Computed values

EAM (force field) run on NiAl7 in No. 225 finished: cell volume per atom = 15.9 Å3/atom
DFT-PBEsol run on HfMnPt2 in No. 139 finished: DOS near EF (about ±0.2 eV) = 0.654 states/eV per atom, Fermi-surface average of vF = 4.289 10⁵ m/s, spin polarization near the Fermi level = -48.59 %, modulus of rigidity (Hill average) = 88.50 GPa, Hill-averaged Young's modulus = 231.6 GPa, single-crystal elastic constant C11 = 262.4 GPa
DFT (r2SCAN) run on WRu in No. 65, on the lattice of TaRu finished: electrical resistivity at 300 K = 21.5 μΩ·cm
DFT (r2SCAN) run on Hf4Ga3Si5 in No. 8 finished: theoretical bandgap = 0.00 eV